* Dy2MgS4 (C2/m): r²SCAN theoretical density 5.22 g/cm3, ΔE vs. competing phases 44 meV/atom; vs measured: Dy2MgS4 (MnY2S4 type, Cmc21): density = 5.26 g/cm³ (X-ray)
* monoclinic barium niobium molybdenum oxide (Ba$_3$Nb$_2$Mo$_2$O$_{12}$) (No. 15): r²SCAN theoretical density 6.24 g/cm3, ΔE vs. competing phases 36 meV/atom, atomisation energy per atom 6.23 eV per atom
* orthorhombic CsGeI$_3$ (No. 19): r²SCAN theoretical density 4.41 g/cm3, ΔE vs. competing phases 13 meV/atom, atomisation energy per atom 2.59 eV per atom
* triclinic LiAgSn$_2$F$_{10}$·2H$_2$O (No. 1): r²SCAN theoretical density 4.07 g/cm3, ΔE vs. competing phases 3 meV/atom, atomisation energy per atom 3.86 eV per atom
* Sc4Si (Cmcm): r²SCAN theoretical density 3.03 g/cm3, ΔE vs. competing phases 107 meV/atom, atomisation energy per atom 4.48 eV per atom, DOS at E$_F$ 0.85 per eV per atom
* orthorhombic scandium hafnium nitride (ScHf$_3$N$_5$) (No. 63): r²SCAN theoretical density 9.99 g/cm3, ΔE vs. competing phases 26 meV/atom, atomisation energy per atom 7.15 eV per atom
* triclinic Re(NH$_3$)$_2$O(OH)$_2$·2H$_2$O (No. 2): r²SCAN+rVV10 theoretical density 3.24 g/cm3, ΔE vs. competing phases 44 meV/atom, atomisation energy per atom 3.84 eV per atom
* orthorhombic chromium nickel carbide (CrNiC) (No. 62), non-spin-polarized: r²SCAN theoretical density 7.40 g/cm3, atomisation energy per atom 5.11 eV per atom, DOS at E$_F$ 0.796 per eV per atom
* BaZnTi2N4 (Ama2): r²SCAN theoretical density 4.41 g/cm3
* monoclinic copper iridium oxide (Cu$_2$IrO$_5$) (No. 15): r²SCAN theoretical density 8.10 g/cm3, ΔE vs. competing phases 46 meV/atom, atomisation energy per atom 4.36 eV per atom, DOS at E$_F$ 0.30 per eV per atom
* tetragonal Fe$_9$Ni$_2$Ir$_5$ intermetallic (No. 123): r²SCAN theoretical density 12.73 g/cm3, ΔE vs. competing phases 61 meV/atom, atomisation energy per atom 5.54 eV per atom, DOS at E$_F$ 0.81 per eV per atom
* LiTlRhMo2O3(PO4)3 (P21/m): r²SCAN+U theoretical density 4.69 g/cm3, ΔE vs. competing phases 47 meV/atom